Calculated properties

- HfSiO₄ glass, reaction Hf-O + H2 → Hf-H + H-O of one molecule with one Hf-O bond, attack on Hf bonded to 6 O, cleaving one typical 2.06 Å bond to O that links 3 Hf, at 111° and 115° to that bond: rev-vdW-DF2 on r2SCAN+rVV10 geometries (remark: barely checked against measurements; a learned potential made the glass; other bonds change too; probably about 0.2 eV too low, to judge by coupled cluster on molecules; the search is unsure in glasses with a metal; the attacked bond doesn't fully break) transition-state energy relative to the gas-phase molecule and pristine glass 1.72 eV, ETS − E(lowest state of the molecule beside the bond) 1.66 eV
- gas-phase dissociative electron attachment e⁻ + SiCl2(OMe) → SiCl2⁻ + OCH3: B2GP-PLYP-D3(BJ)//ωB97X-D3(BJ) (remark: not checked against measurements) thermodynamic threshold (T = 0 K) 1.93 eV
- the gas-phase dissociative ionization e⁻ + BF(OH)2 → B(OH)2 + F⁺ + 2 e⁻: CCSD(T)//ωB97X-D3(BJ) (remark: not checked against measurements) thermodynamic threshold (T = 0 K) 24.56 eV
- the gas-phase dissociative ionization e⁻ + SnF4(C2H4) → SnF3(C2H4) + F⁺ + 2 e⁻: PBE0-D3(BJ)//ωB97X-D3(BJ) (remark: not checked against measurements) thermodynamic threshold (T = 0 K) 21.70 eV
- one Cl atom replacing one O atom in amorphous In-Ga oxide (In:Ga atomic ratio 2:1), O site whose first shell was In at 2.08, 2.14, 2.15 and 2.40 Å, electron chemical potential at the CBM, atomic chemical potentials set by ½Cl₂ and ½O₂: DD-PBE0 (remark: a learned potential made the glass; not checked against measurements; one site in one model; includes a lasting rearrangement of the glass) ΔEf (charge -1) 3.51 eV
- amorphous HfO₂ surface with an OH density of 6.7 nm⁻², reaction [C4H9S]* + Hf(NEtMe)4 → NEtMe* + [C4H9S]Hf(NEtMe)3 (Hf(NEtMe)4 = tetrakis(ethylmethylamido)hafnium) at a full inhibitor layer of butanethiol (bound by BuSH + OH* → C4H9S* + H2O; 3.3 per nm²), A = 1.19 nm² per cell: r2SCAN+rVV10 (remark: not checked against measurements; one patch of a glass that a learned potential made) ΔEr for forming the adsorbed products from the non-interacting reactants -0.46 eV, reaction energy between isolated reactants and isolated products 0.13 eV
- W (110), bare, reaction C5HF6O2* + H2 → Hhfac + H* at a full inhibitor layer of hexafluoroacetylacetone (enol) (bound by Hhfac → C5HO2F6* + ½ H2; 2.0 per nm²), A = 1.48 nm² per cell: RPBE//r2SCAN+rVV10 (remark: r2SCAN+rVV10 missed its lab check on layers' densities and losses) ΔETS (vs. separated reactants) 1.02 eV, largest local barrier along the path, from an on-path minimum 1.98 eV, ΔEr for forming the adsorbed products from the non-interacting reactants 0.47 eV, reaction energy between isolated reactants and isolated products 0.74 eV, energy required to desorb the gaseous product 0.28 eV
- In₂S₃ analogue of monolayer α-In₂Se₃, εxx = εyy = -1%, geometry optimized from a polar structure, bottom metal CN = 4, top metal CN = 6: GGA-PBEsol (remark: not checked against measurements; another form is lower than the polar one) a-axis lattice constant 3.822 Å, geometric thickness (between the outermost planes of atomic centers) 6.40 Å, height of the middle anion above the metals' mean 0.384 Å, 2D sheet polarization normal to the plane (positive toward the top) -13.42 pC/m, electrostatic potential step ΔV (upper minus lower vacuum) -1.515 V, mean in-plane 2D stress (positive if tensile) -1.15 N/m
- amorphous MoO₃ with an OH density of 4.1 nm⁻², as a model of native Mo oxide, reaction [C4H9S]* + MoCl5 → Cl* + [C4H9S]MoCl4 at a full inhibitor layer of butanethiol (bound by BuSH + OH* → C4H9S* + H2O; 4.1 per nm²), 10 Pa gas pressure, 1.46 nm² cell: transition-state theory on rev-vdW-DF2//r2SCAN+rVV10 (remark: not checked against measurements; a lower path may exist; from a constrained structure, not a true saddle; one patch of a glass that a learned potential made; with estimated vibrations) activation energy for reaction out of the adsorbed state from the Arrhenius equation at 400 °C 1.43 eV, log10 k_fwd (k_fwd in s⁻¹, adsorbed reactant) at 400 °C 1.7, log10 of the reaction probability at 400 °C -10.8
- non-crystalline In–Ga–Zn oxide with [In]:[Ga]:[Zn] = 1:2:1, O atom (bonded to 2 In and 1 Zn; to 1 In, 1 Ga and 1 Zn without the defect; 2.91 Å from the defect) at an O vacancy holding one H (charge -1; as H on metal; the missing O was bonded to 1 In, 2 Ga and 1 Zn; nearest metals Zn at 1.8 Å, In at 2.2 Å, Ga at 2.4 Å, Ga at 3.1 Å and Zn at 3.4 Å): r²SCAN (remark: not checked against measurements; a learned potential made the glass; it may ionize in a larger cell; metals trap two of the electrons, and in HSE06 such forms are almost never as stable as charge +1; without the cell's charged background, about 0.2 eV higher per unit of positive charge; with the core hole its sign may differ) ΔEB(O 1s, initial state) with respect to the pristine-film O average -0.85 eV, O 1s BE shift (initial state only, same atom, defective minus pristine) -0.29 eV
- O-covered Ir(111) (0.25 ML, fcc sites, 2×2), C atom (bonded to 3 H and N; C-N 1.40 Å; one of 2 alike) of intact adsorbed SiMe2(NMe2)2, at a coverage of 0.98/nm²: r2SCAN ΔSCF on r2SCAN+rVV10 geometries (remark: not checked against measurements) C 1s core-level shift (CLS) referenced to C with 3 H and one N as neighbors in the free SiMe2(NMe2)2 molecule, with the adsorbate-free substrate's work function added -0.55 eV, initial-state part of the C 1s shift (relative to C bonded to 3 H and N in gaseous SiMe2(NMe2)2, after adding the adsorbate-free surface's work function) 2.47 eV, final-state (screening) part of the C 1s shift (relative to C bonded to 3 H and N in gaseous SiMe2(NMe2)2, after adding the adsorbate-free surface's work function) -3.02 eV
- (110) face of germanium capped with hydrogen atoms, reaction Si3H8(g) + H* → SiH3* + Si2H6(g) (exchange with a surface group; the two bonds swap partners) at a surface Ge atom, A = 1.36 nm² per surface cell: ωB97M-V//r2SCAN+rVV10 (remark: not checked against measurements; a lower path may exist) activation barrier from the adsorbed state 2.51 eV, relative energy of the transition state (zero = separated reactants) 2.08 eV, backward barrier from the adsorbed products 2.76 eV, Ea,overall incl. desorption (largest energy increase from any state to a later one) 2.51 eV
- conversion of surface-bound cyclo[C(CHCH₂)CHCHCHCH] to cyclo[C(CHCH)CHCHCHCH] by O adatoms, with OH* as co-product, on Ru(0001): r2SCAN+rVV10//rev-vdW-DF2 (remark: not checked against measurements) ΔE_rxn (species adsorbed separately) 0.58 eV
- Ge-doped polar orthorhombic ZrO₂ (Pca2₁) with Ge on 6.25% of cation sites, coherently strained (001) film, -1% biaxial, disorder represented by one Zr₃₀Ge₂O₆₄ quasirandom cell, single ferroelectric domain, 1-axis long, 3-axis parallel to the fluorite-referenced polarization: r2SCAN+rVV10 (remark: not checked against measurements) elastic stiffness coefficient c44 (Voigt notation) 83 GPa, elastic stiffness coefficient c55 (Voigt notation) 75 GPa, elastic stiffness coefficient c66 (Voigt notation) 117 GPa
- 4H-SiC, carbon divacancy (VC–VC), 4H polytype, charge -2, on the C site with 4 Si at 1.89 Å, atom: C with 4 Si at 1.84 to 1.89 Å, 3.2 Å from the defect: r2SCAN ΔSCF (remark: such values missed their lab check) C 1s binding energy shift with respect to the corresponding site in the pristine bulk -1.13 eV, C 1s XPS chemical shift vs. the mean of all carbon sites in the defect-free crystal -1.16 eV, initial-state contribution to the C 1s core-level shift relative to the same site in the perfect crystal -1.03 eV, final-state contribution to the C 1s core-level shift relative to the same site in the perfect crystal -0.10 eV
- initially bare Si0.5Ge0.5(100), with buckled dimers (p(2×2)), after adsorbing 4.9 F per nm², removal of one surface atom as SiF4(g), 1.23 nm² cell: HSE06//r2SCAN+rVV10 (remark: not checked against measurements; a rebuilt layer, which a real surface needn't reach; an upper bound; one random arrangement of the alloy) removal energy at the easiest site found, with any ligands taken from the surface 1.74 eV